Simulation summary

K3Sc2V3O12 (space group C2/c) was studied in r2SCAN, where its net spin moment equals 0.00 Bohr magnetons per atom. MgZn(SeCN)4 (space group P-1, #2) was studied in r2SCAN, where its theoretical density equals 2.93 g/cm3, its energy above the convex hull of competing phases equals 360 meV atom⁻¹ and its E_coh per atom equals 4.47 eV/atom. SiOSe (space group Cmc21, #36) was studied in r2SCAN+rVV10, where its formation energy equals -1.71 eV/atom. NaCa4B3O9 (space group C2, #5) was studied in a learned potential, harmonic, on a structure that the potential relaxed and DFT didn't, where its lowest zone-center optical phonon frequency (MLIP, imaginary shown as negative) equals 48 1/cm, its ML-potential frequency of the top Gamma-point phonon excluding the LO shift equals 1343 1/cm, its MLIP-predicted frequency of the softest cell-doubling mode (negative for an unstable mode) equals -5 1/cm, its MLIP minimum phonon frequency ω_min (negative if imaginary, otherwise 0) equals -21 1/cm and its maximum phonon frequency (machine-learning potential) equals 1450 1/cm. YbZnSi (space group P-6m2, #187) was studied in r2SCAN, where its volume equals 19.9 Å³ per atom. Within r2SCAN+rVV10, for the best-conducting or the mean polarisation, KNbO2F (space group P4/mmm, #123) is found to have an energy of the first plasmon for the polarisation of highest conductivity or averaged over polarisations of 2.26 eV. Within r2SCAN+rVV10, CsZrSCl7 (space group P1, #1) is found to have a net spin moment of 0.00 Bohr magnetons per atom. Within r2SCAN, IrBe3 (space group Immm, #71) is found to have a net spin moment of 0.00 Bohr magnetons per atom. Na2HgF4 (space group Pnma, #62) was studied in r2SCAN, of the electrons alone, at long wavelengths, where its RI equals 1.618 and its Δn equals 0.037. Within PBEsol with the coupling to phonons, Ca2Rh3Sb (space group R-3m, #166) is found to have a Sommerfeld coefficient of 10.20 mJ/(mol K²). LuMg2B6 (space group P6/mmm, #191) was studied in r2SCAN, for the best-conducting or the mean polarisation, where its energy of the first plasmon for the polarisation of highest conductivity or averaged over polarisations equals 19.74 eV. Within r2SCAN+rVV10, CsPSe3 (space group Pbcm, #57) is found to have a theoretical density of 4.08 g/cm3, an energy above the convex hull of competing phases of 77 meV atom⁻¹ and an E_coh per atom of 3.08 eV/atom. Within isotropic Eliashberg theory in PBEsol, LaCoSiH (space group P4/nmm, #129) is found to have a superconducting critical temperature Tc from the isotropic Eliashberg equations of 0.3 K. KLiBeF4 (space group R3, #146) was studied in HSE06, where its calculated electronic band gap equals 9.19 eV. Within r2SCAN, SrNiSn3 (space group I4mm, #107) is found to have a calculated electronic band gap of 0.00 eV. When it is measured, the band gap is 0 eV (a metal, no gap). Within r2SCAN+rVV10, LaAuBi (space group P63/mmc) is found to have a formation energy of -0.95 eV/atom. CdSbSe2I (space group C2/m, #12) was studied in r2SCAN+rVV10, where its net spin moment equals 0.00 Bohr magnetons per atom. Within r2SCAN, HfOsP (space group P-62m, #189) is found to have a theoretical density of 14.72 g/cm3, an energy above the convex hull of competing phases of 15 meV atom⁻¹, an E_coh per atom of 6.91 eV/atom and a density of states at the Fermi level of 0.62 per eV per atom. Within r2SCAN+D4, Y2Bi2Te3 (space group R-3m, #166) is found to have a formation energy of -1.14 eV/atom. Within r2SCAN, K2TeS2 (space group Imm2, #44) is found to have a calculated smallest direct gap of 1.24 eV. Within r2SCAN, Cs2LiAlBr6 (space group Fm-3m) is found to have a formation energy of -1.69 eV/atom. Within HSE06, K4Nb3SbO12 (space group Cm) is found to have a calculated electronic band gap of 3.55 eV. Within HSE06, Li2HgGeTe4 (space group I-4, #82) is found to have a volume of 31.6 Å³ per atom. CsRbAu (space group Cmcm) was studied in r2SCAN, where its minimum plasma energy over polarizations equals 0.75 eV, its flat-surface absorptance averaged over the solar spectrum equals 68 %, its luminous transmittance in daylight (200 nm film) equals 23 % and its ratio of the second-largest to the largest principal plasma energy equals 0.99. CeIrPt4Si (space group P4/mmm, #123) was studied in isotropic Eliashberg theory in r2SCAN, where its Tc obtained from the isotropic Eliashberg equations with the r²SCAN functional equals 0.0 K. Ba3Sr2Ge3 (space group Ima2, #46) was studied in r2SCAN, where its volume equals 36.1 Å³ per atom. Within derived from HSE06 and from r2SCAN's bands fitted to HSE06's (with spin-orbit coupling), Cu2PdWTe4 (space group P-42m, #111) (temperature: 300, bands: hse06, carriers: electrons, doping: 19) is found to have a calculated band gap in the presence of spin-orbit coupling of 0.80 eV. Within r2SCAN, LaNi4Sn2 (space group I4/mcm, #140) is found to have a net spin moment of 0.00 Bohr magnetons per atom. Within a learned potential, Reuss's bound at 300 K, on a structure that the potential relaxed and DFT didn't, Lu3Pd3Sb2As (space group P-62m) is found to have a bulk modulus in the Reuss approximation at room temperature computed with a machine-learned force field of 104.6 GPa. boron thiophosphate (space group I222, #23) was studied in r2SCAN+D4, where its theoretical density equals 2.14 g/cm3. In experiments on it, the density is 2.12 g/cm³ (α, orthorhombic, calculated from measured lattice parameters, X-ray). Within vdW-DF3-opt2, CsNaAu2Te2 (space group Ibam, #72) is found to have a net spin moment of 0.00 Bohr magnetons per atom. Within r2SCAN+rVV10, rubidium dichloroiodide (space group Pa-3, #205) is found to have a volume of 34.1 Å³ per atom.